DFT results

Calculations on Cu$_4$SiS$_5$ (I$\bar{4}$, #82) with r²SCAN, from the optical spectrum yield a plasma frequency ω$_p$ of the free electrons of 2.65 eV.
With DFT (r2SCAN), we obtain for KNbO2F2 (Ama2) a bulk elastic modulus of 51 GPa.